missing silicon atom with added H near the interface of amorphous SiO₂ on amorphous InGaZnO₄, distance from interface 1 into the amorphous SiO₂: 1.8 Å
functional: HSE06 hybrid DFT
remark: one site in one model; one charge is only metastable; the passivant doesn't stay bonded at the defect; the defect moves or rebonds away from this site; includes a wider rearrangement of the stack; an unsure charge correction; this method missed its lab check
-1/-2 CTL referenced to the VBM of amorphous InGaZnO₄: 3.20 eV